Simulation summary

Within r2SCAN+D4, ThOHBr (space group R$\bar{3}$m, No. 166) (remark: without LO-TO splitting) is found to have a top optical phonon of 1290 cm⁻¹. Ga$_{3}$BP$_{4}$ (space group P$\bar{4}$m2, No. 115) (+2.25% biaxial strain in the (001) plane) was studied in GW (G0W0 from HSE06), where its calculated smallest direct gap equals 1.667 eV. Within r2SCAN+D3(BJ)+SOC, NbPt$_{2}$ (space group Immm, No. 71) (+4.5% shear strain between [100] and [001]) is found to have a density of states within about 0.2 eV of the Fermi level of 0.520 states/eV per atom, a mean Fermi velocity of 6.204 10⁵ m/s, an energy relative to the unstrained cell of 8.390 meV/atom and a shear stress of 3.743 GPa. Within r²SCAN, AgZnAsO$_{4}$ (space group I$\bar{4}$, No. 82) is found to have a lattice constant a of 5.047 Å, a lattice constant c of 8.003 Å, a density of 5.085 g/cm³ and a mean distance to the nearest neighbour of 1.829 Å. Y2Si3Ge (space group C2221) was studied in r²SCAN, where its mean distance from Ge to its 3 nearest neighbours equals 2.464 Å. Within PBEsol, CuMn$_{2}$As$_{2}$O$_{8}$ (space group P$\bar{1}$, No. 2) is found to have a lowest optical phonon at the zone centre (negative if imaginary) of 91.41 cm⁻¹. Mo3N (space group R-3c) (on the lattice of Ti3N) was studied in r²SCAN, where its resistivity at 300 K equals 53 μΩ cm. SnSi$_{2}$ (space group I$\bar{4}$m2, No. 119) (+2% biaxial strain in the (001) plane) was studied in HSE06, where its calculated band gap equals 0.7 eV.